Simulation summary

Compound & Case & Functional & Remark & Single-atom adsorption strength relative to the gas-phase atom (higher = more strongly bound) [eV] \\
\hline
Nb monomer on monolayer MoSe$_2$ & adsorbed without reacting with the surface & r²SCAN+rVV10 & this method missed its lab check & 2.17 \\
Sb_1 on clean NiAl(110) & adsorbed without reacting with the surface & r²SCAN+rVV10 & this method missed its lab check & 3.72 \\
a single Pd adatom on monolayer 1T-HfS2 & unreacted with the surface & rev-vdW-DF2 & the same calculation in r2SCAN+rVV10 missed its lab check & 3.40 \\
Fe_1 on clean AlN(10$\bar{1}$0) & adsorbed without reacting with the surface & HSE06+D3(BJ)//r²SCAN+rVV10 & the same calculation in r2SCAN+rVV10 missed its lab check & 2.46 \\
a single Al adatom on α-cristobalite SiO2(101) with 2.4 OSiMe3 and 2.4 OH per nm² & unreacted with the surface & r²SCAN+rVV10 & this method missed its lab check; may include a change of the surface itself; an atom lies within the surface & 0.81 \\
Ni_1 on Ir(111) & adsorbed without reacting with the surface & RPBE & the same calculation in r2SCAN+rVV10 missed its lab check & 3.51 \\
a single Zn adatom on β-Si3N4(10-10) with 4.5 NH2 and 4.5 NH per nm² & unreacted with the surface & HSE06+D3(BJ)//r²SCAN+rVV10 & the same calculation in r2SCAN+rVV10 missed its lab check & 0.40 \\
a single Nb adatom on Ru(0001), with a full layer of H in fcc hollows & unreacted with the surface & RPBE & the same calculation in r2SCAN+rVV10 missed its lab check; rests on an intact structure that is metastable against reacting with the surface & 4.75 \\